Calculated properties

We ran RPBE on r2SCAN geometries on one impact of a neutral 25 eV Ar atom on fluorinated (-111) surface of monoclinic HfO2, carrying 18.3 F per nm², after 4.6 exchanges per nm², each of an O for 2 F (normal incidence, aimed 0.1 Å from the highest Hf atom, on a line passing 1.35 Å from F 1.2 Å above the top and 1.67 Å from F 1.0 Å above the top, slab at 0 K, at the moment of greatest force on the projectile) (remark: not checked against measurements; one trajectory, not a mean) and found that its potential energy (relative to the slab at rest and the projectile far away) is 15.91 eV.